Q: What does RPBE//rev-vdW-DF2 give for MoO2Br2 adsorbed on Si-terminated tetragonal MoSi2(112) precovered with 5.6 I per nm² (1.24 nm² cell) (remark: the search may have missed a lower arrangement of the layer; a rough estimate, and no saddle)?
A: The penetration energy of the molecule through the preadsorbed layer vs. gas phase is 2.29 eV.

Task: estimate the r²SCAN+rVV10//rev-vdW-DF2 result for SiH₂Cl₂ on Si-terminated Mo₃Si(110) with 8.9 Cl atoms per nm² preadsorbed (1.35 nm² cell) (remark: a rough estimate, and no saddle; the path's top lies elsewhere).
Answer: penetration energy of the molecule through the preadsorbed layer vs. gas phase 1.69 eV

Task: estimate the rev-vdW-DF2 result for SiH3N(CH3)2 adsorbed on Si-terminated NbSi2(10-12) precovered with 7.8 CH3 per nm² (1.53 nm² cell) (remark: may include a further rebuilding of the surface; a rough estimate, and no saddle; the path's top lies elsewhere).
Answer: penetration energy of the molecule through the preadsorbed layer vs. gas phase 0.47 eV